First-principles data

RPBE//r²SCAN+rVV10 gives the etch reaction CuCl2(s) + PEt3(g) → CuCl2(PEt3)(g) of bulk CuCl2 [C2/m] (remark: only r2SCAN+rVV10 has a lab check's verdict) a total reaction energy per atom removed of -0.88 eV.
RPBE//r²SCAN+rVV10 gives the reaction Y* + 3 F* + Hacac(g) → YF2(acac)(g) + HF(g) at the added Y atom (originally bonded to 6 F) on YF3(010) plus one YF3 unit (simulation cell with a 1.66 nm² cross-section parallel to the surface) (remark: r2SCAN+rVV10 missed its lab check on which materials etch) a total reaction energy per atom removed of 1.30 eV.
ωB97M-V//r²SCAN+rVV10 predicts that the reaction Al* + 3 F* + H2O(g) → Al vacancy + AlF2(OH)(g) + HF(g) at a top Al atom (originally bonded to 5 F) on α-AlF3(01-12) at its fivefold site (1.92 nm² cell) (remark: r2SCAN+rVV10 missed its lab check on which materials etch) has a total reaction energy per atom removed of 5.90 eV.
ωB97M-V//r²SCAN+rVV10 predicts that the etch reaction SnF4(s) + 4 CH3SH(g) → Sn(SCH3)4(g) + 4 HF(g) of bulk solid SnF4 [I4/mmm] (remark: only r2SCAN+rVV10 has a lab check's verdict) has a total reaction energy per atom removed of 1.32 eV.
RPBE//r²SCAN+rVV10 gives the reaction Zr* + 4 F* + N2H4(g) → ZrF4(N2H4)(g) at the added Zr atom (originally bonded to 6 F) on β-ZrF4(100) with one additional formula unit of ZrF4 (simulation cell with a 1.54 nm² cross-section parallel to the surface) (remark: not checked against measurements) a total reaction energy per atom removed of -0.86 eV.
rev-vdW-DF2//r²SCAN+rVV10 predicts that the reaction Ba* + 2 F* + 2 HCl(g) → Ba vacancy + BaCl2(g) + 2 HF(g) at a top Ba atom (originally bonded to 7 F) on BaF2(111) facet (simulation cell with a 1.48 nm² cross-section parallel to the surface) (remark: r2SCAN+rVV10 missed its lab check on which materials etch) has a total reaction energy per atom removed of 5.19 eV.
r²SCAN+rVV10 predicts that the reaction Ga* + 3 F* + 3 HNMe2(g) → Ga vacancy + Ga(NMe2)3(g) + 3 HF(g) at a top Ga atom (originally bonded to 6 F) on GaF3(01-12) at its sixfold site (2.01 nm² cell) (remark: this method missed its lab check on which materials etch) has a total reaction energy per atom removed of 6.17 eV.
r²SCAN+rVV10 predicts that the etch reaction ZnF2(s) + 2 H2O(g) → Zn(OH)2(g) + 2 HF(g) of bulk ZnF2 [P42/mnm] has a total reaction energy per atom removed of 3.47 eV.
HSE06-D3(BJ)//r²SCAN+rVV10 predicts that the reaction Hf* + 4 F* + 4 Hacac(g) → Hf vacancy + Hf(acac)4(g) + 4 HF(g) at a top Hf atom (originally bonded to 6 F; already out on the surface, 6.3 Å from its lattice site) on fluorinated monoclinic HfO2(-111), with 18.3 F per nm² (in a rebuilt form of the surface, 1.31 nm² cell) (remark: r2SCAN+rVV10 missed its lab check on which materials etch; the surface has many rebuilt forms, and lower ones may exist; the surface is metastable, as it has a lower form) has a total reaction energy per atom removed of 2.52 eV.
ωB97M-V//r²SCAN+rVV10 gives the reaction In* + 3 F* + 2 THF(g) → In vacancy + InF3(THF)2(g) at a top In atom (originally bonded to 3 O and 3 F) on fluorinated bixbyite In2O3(111) with 3.4 F/nm² (simulation cell with a 1.78 nm² cross-section parallel to the surface) (remark: not checked against measurements) a total reaction energy per atom removed of 4.30 eV.
RPBE//r²SCAN+rVV10 gives the reaction Mn* + 2 Cl* + en(g) → Mn vacancy + MnCl2(en)(g) (en = ethylenediamine) at a top Mn atom (originally bonded to 5 Cl) on MnCl2(10-14) (1.58 nm² cell) (remark: not checked against measurements) a total reaction energy per atom removed of -0.25 eV.
HSE06-D3(BJ)//r²SCAN+rVV10 predicts that the reaction Zr* + 4 F* + 4 Ga(NMe2)3(g) → Zr vacancy + Zr(NMe2)4(g) + 4 GaF(NMe2)2(g) at a top Zr atom (originally bonded to 6 F) on beta-ZrF4 (-111) (simulation cell with a 1.80 nm² cross-section parallel to the surface) (remark: r2SCAN+rVV10 missed its lab check on which materials etch) has a total reaction energy per atom removed of 4.31 eV.
rev-vdW-DF2//r²SCAN+rVV10 predicts that the reaction Ti* + 4 F* + H2(g) → Ti vacancy + TiHF3(g) + HF(g) at a top Ti atom (originally bonded to 4 O and 2 F) on fluorinated anatase TiO2(101) at 10.3 F/nm² (simulation cell with a 1.16 nm² cross-section parallel to the surface) (remark: r2SCAN+rVV10 missed its lab check on which materials etch) has a total reaction energy per atom removed of 4.87 eV.
r²SCAN+rVV10 gives the reaction Hf* + 4 F* + Hacac(g) → Hf vacancy + HfF3(acac)(g) + HF(g) at a top Hf atom (originally bonded to 6 F) on amorphous HfOF2 (a-HfOF2) (simulation cell with a 1.39 nm² cross-section parallel to the surface) (remark: this method missed its lab check on which materials etch; one site of one small amorphous model) a total reaction energy per atom removed of 2.65 eV.
ωB97M-V//r²SCAN+rVV10 predicts that the reaction Y* + 3 F* + CO(g) → Y vacancy + YF3(CO)(g) at a top Y atom (originally bonded to 3 O and 3 F) on fluorinated bixbyite Y2O3(111), with 3.1 F per nm² (1.94 nm² cell) (remark: not checked against measurements) has a total reaction energy per atom removed of 8.52 eV.
r²SCAN+rVV10 predicts that the reaction Sr* + 2 F* + 2 PEt3(g) → Sr vacancy + SrF2(PEt3)2(g) at a top Sr atom (originally bonded to 7 F) on SrF2(111) facet (simulation cell with a 1.29 nm² cross-section parallel to the surface) (remark: not checked against measurements) has a total reaction energy per atom removed of 5.20 eV.
rev-vdW-DF2//r²SCAN+rVV10 gives the reaction Mg* + 2 F* + 2 SiCl4(g) → Mg vacancy + MgCl2(g) + 2 SiFCl3(g) at a top Mg atom (originally bonded to 3 O and 3 F) on fluorinated MgO(111), with 13.1 F per nm² (1.22 nm² cell) (remark: r2SCAN+rVV10 missed its lab check on which materials etch) a total reaction energy per atom removed of 5.06 eV.
r²SCAN+rVV10 gives the etch reaction PbF2(s) + 2 HI(g) → PbI2(g) + 2 HF(g) of bulk solid PbF2 [Fm-3m] a total reaction energy per atom removed of 1.17 eV.
r²SCAN+rVV10 gives the reaction Ni* + PF3(g) → Ni(PF3)(g) at the added Ni atom (originally bonded to 3 Ni) on Ni(111) surface with an adatom (simulation cell with a 1.30 nm² cross-section parallel to the surface) (remark: not checked against measurements) a total reaction energy per atom removed of 1.79 eV.
rev-vdW-DF2//r²SCAN+rVV10 predicts that the reaction Ni* + 2 Cl* + HBr(g) → NiClBr(g) + HCl(g) at the added Ni atom (originally bonded to 4 Cl) on NiCl2(10-14) plus one NiCl2 unit (simulation cell with a 1.44 nm² cross-section parallel to the surface) (remark: r2SCAN+rVV10 missed its lab check on which materials etch; its electronic state is in doubt) has a total reaction energy per atom removed of 0.89 eV.
RPBE//r²SCAN+rVV10 predicts that the reaction Fe* + 3 F* + 2 Sn(acac)2(g) → Fe vacancy + FeF(acac)2(g) + 2 SnF(acac)(g) at a top Fe atom (originally bonded to 5 F) on FeF3(01-12) at its fivefold site (simulation cell with a 1.33 nm² cross-section parallel to the surface) (remark: r2SCAN+rVV10 missed its lab check on which materials etch) has a total reaction energy per atom removed of 0.83 eV.
rev-vdW-DF2//r²SCAN+rVV10 gives the reaction Ni* + 2 F* + PMe3(g) → Ni vacancy + NiF2(PMe3)(g) at a top Ni atom (originally bonded to 5 F) on NiF2(110) facet (simulation cell with a 1.20 nm² cross-section parallel to the surface) (remark: not checked against measurements; a structure isn't fully relaxed; another spin state is close in energy) a total reaction energy per atom removed of 2.26 eV.
HSE06-D3(BJ)//r²SCAN+rVV10 gives the reaction Cr* + 3 F* + HCl(g) → Cr vacancy + CrF2Cl(g) + HF(g) at a top Cr atom (originally bonded to 5 F) on CrF3(01-12) at its fivefold site (simulation cell with a 1.27 nm² cross-section parallel to the surface) (remark: r2SCAN+rVV10 missed its lab check on which materials etch; includes a rearrangement of the surface) a total reaction energy per atom removed of 5.64 eV.
HSE06-D3(BJ)//r²SCAN+rVV10 predicts that the etch reaction ScF3(s) + 3 C2H6(g) → Sc(C2H5)3(g) + 3 HF(g) of bulk ScF3 [Pm-3m] (remark: only r2SCAN+rVV10 has a lab check's verdict) has a total reaction energy per atom removed of 11.46 eV.